MgLaCuGa$_2$ [I$\bar{4}$m2, tetragonal], (100) surface, 6.4 Å film
functional: r2SCAN meta-GGA
specific surface energy: 1.24 J/m2

LuScS$_2$Br$_2$ [Pmm2, orthorhombic], ultrathin sheet, 1 layer
functional: r²SCAN+D3(BJ)
calculated band gap E$_g$: 2.62 eV